DFT results

Formula, Space group, Theory, Total magnetic moment per atom [Bohr magnetons per atom]
monoclinic SnNbO4, #15, r2SCAN, 0.00
tetragonal Tl4PbTe3, #140, r²SCANh, 0.00
triclinic CaZrGeO5, #2, HSEsol, 0.00
hexagonal ScPdZn, #189, r2SCAN, 0.00
orthorhombic Mo3MnB4, #25, r2SCAN, 0.34
SrBiO2(NO3), Cm, r2SCAN, 0.00
monoclinic Cd2Te3O9, #14, r²SCAN+rVV10, 0.00
pyrophanite (MnTiO3), R-3, HSE06, 0.00